First-principles data

When chromium substituting for bismuth (Cr(Bi)) in rhombohedral bismuth selenide is calculated with DD-RSH-CAM, the minimum Cr–Se interatomic distance in charge state 0 is 2.60 angstrom, the off-centre displacement of the Cr atom at charge 0 is 0.31 angstrom, the minimum Cr–Se interatomic distance in charge state -1 is 2.65 angstrom and the off-centre displacement of the Cr atom at charge -1 is 0.22 angstrom.